Calculated properties

- Mg1 S3 Te3 Zn5 [P3m1], +1.5% strain applied along the [11-20] axis: DFT-PBEsol atomic volume 24 Å^3/atom